DFT results

Q: What does r2SCAN meta-GGA give for the (111̄) surface plane of YMg₅Zn₁₄O(OH)₂₀F₁₉ [#1]?
A: The γ_surf is 0.5 J m⁻².

Task: estimate the r2SCAN meta-GGA result for Li₂MgGeSe₄ [#82].
Answer: cell volume per atom 24 Å^3/atom

Q: What does HSE06+D3 give for GaSBr [Pca21]?
A: The theoretical Eg is 3.9 eV.

Task: estimate the r2SCAN meta-GGA result for the (0001) surface of LiMgB3C3 [R-3c] (remark: may be polar).
Answer: γ_surf 1.4 J m⁻²

Task: estimate the r2SCAN meta-GGA result for Co₂CuTe [#164].
Answer: mass density 7.35 g/cm3, energy above the convex hull of competing phases 128 meV atom⁻¹, cohesive energy Ec 3.85 eV/atom and DOS(EF) 0.61 per eV per atom

Task: estimate the G0W0@r2SCAN result for MgBeSc₂O₅ [#55].
Answer: theoretical Eg (G0W0) 7.15 eV

Q: What does r2SCAN meta-GGA give for LaDyGe [I4/mmm]?
A: The ΔEf is -0.8 eV/atom.

Q: What does HSE06 hybrid DFT give for Cs₆Rb₈Si₄Te₃F₂₄ [#166]?
A: The theoretical smallest direct gap is 3.17 eV and the theoretical SOC-corrected band gap is 2.79 eV.

Q: What does r2SCAN meta-GGA give for the (221̄) surface plane of Pd₅Ge₃ [#15]?
A: The γ_surf is 1.0 J m⁻².

Task: estimate the r2SCAN meta-GGA result for Zr₄MoC₅ [#87].
Answer: mass density 6.97 g/cm3, energy above the convex hull of competing phases 66 meV atom⁻¹, cohesive energy Ec 7.42 eV/atom and DOS(EF) 0.34 per eV per atom

Q: What does r2SCAN meta-GGA give for CdZnSn2O6 [R-3]?
A: The compression modulus is 158 GPa.

Q: What does DFT-LDA give for Zr₃Pt₃Sb₄ [#220] (compare: mixture)?
A: The V0 (LDA) is 20.14 Å^3/atom and the LDA formation energy is -0.858 eV/atom.